Simulation summary

Crystal	Space group	Theory	Result
La8Al2Sn intermetallic	Immm	r²SCAN	optical absorption per unit volume of a small spherical particle in water between 400 and 700 nm 17 μm²/μm³; optical absorption per unit volume of a small spherical particle in water between 700 and 1350 nm 4.1 μm²/μm³
Tl2Bi2USe6	C2/m	r²SCAN+rVV10	energy above the hull (EAH) 20 meV atom⁻¹; E_coh 3.67 eV per atom; D_calc 7.34 g/cm³; formation energy E_f calculated with spin–orbit coupling (SOC) -0.681 eV per atom
C18H24CuN2O16S2	P-1	r²SCAN+rVV10	effective mass of electrons in the [1−10] direction 4.1 m_0
lanthanum magnesium manganese germanide (LaMgMnGe2)	I-4m2	r²SCAN	ΔHf -0.63 eV per atom